DFT results

With r²SCAN+U, we obtain for Ca2FeO3Cl [P4/nmm] a net magnetic moment μ of 0.00 μB/atom.
Calculations on monoclinic Cr3Se4 [C2/m] with r²SCAN yield a net magnetic moment μ of 1.43 μB/atom.
With r²SCAN, we obtain for Zr2Mn3Ga [P63/mmc] a net magnetic moment μ of 0.00 μB/atom.
Calculations on Ba3Bi2RuO9 [P-1] with r²SCAN yield a net magnetic moment μ of 0.00 μB/atom.
With r²SCAN, we obtain for YScAg [I4mm] a net magnetic moment μ of 0.50 μB/atom.
Calculations on Li2RhO3 [Fddd] with r²SCAN yield a net magnetic moment μ of 0.17 μB/atom.
With r²SCAN+U, we obtain for Zn3Al4Cr2O12 [C2/m] a net magnetic moment μ of 0.00 μB/atom.
With r²SCAN+rVV10, we obtain for RbCdPuSe3 [Cmcm] a net magnetic moment μ of 0.00 μB/atom.
Calculations on Fe3Rh12Pt [P4/mmm] with r²SCAN yield a net magnetic moment μ of 0.00 μB/atom.
Calculations on TlUTeO6 [Imma] with r²SCAN yield a net magnetic moment μ of 0.00 μB/atom.
Calculations on RhIrO4 [I41md] with r²SCAN yield a net magnetic moment μ of 0.00 μB/atom.
Calculations on Ni2Rh2Ir [R-3m] with r²SCAN yield a net magnetic moment μ of 0.00 μB/atom.